{"compound": "Zr3GeN2", "space_group": "P63/mmc", "method": "r2SCAN", "density [g/cm³]": 7.14, "energy above competing phases [meV/atom]": 102, "cohesive energy [eV/atom]": 6.58, "states at Fermi level [per eV per atom]": 0.30}
{"compound": "Ni6Ir7", "space_group": "R-3m", "method": "r2SCAN", "density [g/cm³]": 15.00, "energy above competing phases [meV/atom]": 437, "cohesive energy [eV/atom]": 5.57, "states at Fermi level [per eV per atom]": 1.07}
{"compound": "Ni37O40", "space_group": "I4/mmm", "method": "r²SCAN+U", "density [g/cm³]": 6.47, "energy above competing phases [meV/atom]": 7}
{"compound": "YSb3Se6", "space_group": "P21/m", "system": "without spin polarization", "method": "r²SCAN+rVV10", "density [g/cm³]": 5.40, "cohesive energy [eV/atom]": 3.63}
{"compound": "TbAl2", "space_group": "Fd-3m", "method": "r2SCAN", "density [g/cm³]": 5.84, "energy above competing phases [meV/atom]": -91, "states at Fermi level [per eV per atom]": 0.73, "expt.": "density 5.807 g/cm³ (X-ray density)"}
{"compound": "Mg3SeS2", "space_group": "Cc", "method": "r2SCAN", "density [g/cm³]": 2.51, "energy above competing phases [meV/atom]": 27, "cohesive energy [eV/atom]": 3.84}
{"compound": "V6SiC3", "space_group": "P21/m", "method": "PBEsol", "density [g/cm³]": 5.78, "energy above competing phases [meV/atom]": 85, "states at Fermi level [per eV per atom]": 0.58}
{"compound": "tetragonal Zn2TiO4", "method": "r²SCAN+rVV10", "density [g/cm³]": 5.39, "energy above competing phases [meV/atom]": 7, "cohesive energy [eV/atom]": 5.22, "expt.": "Zn2TiO4 (spinel, Fd-3m): density 5.12 g/cm³"}
{"compound": "MnFeGaO4", "space_group": "Imma", "method": "r²SCAN+U", "density [g/cm³]": 5.30, "energy above competing phases [meV/atom]": 8}
{"compound": "GdIrGe", "space_group": "Pnma", "method": "r2SCAN", "density [g/cm³]": 12.27, "energy above competing phases [meV/atom]": -22, "cohesive energy [eV/atom]": 5.95, "states at Fermi level [per eV per atom]": 0.39}
{"compound": "α-Sr2V2O7", "space_group": "P-1", "method": "r2SCAN", "density [g/cm³]": 4.04, "energy above competing phases [meV/atom]": -33, "cohesive energy [eV/atom]": 6.02}
{"compound": "Sc2GaSn3", "space_group": "I41/amd", "method": "r2SCAN", "density [g/cm³]": 6.47, "energy above competing phases [meV/atom]": 34, "cohesive energy [eV/atom]": 3.92, "states at Fermi level [per eV per atom]": 0.44}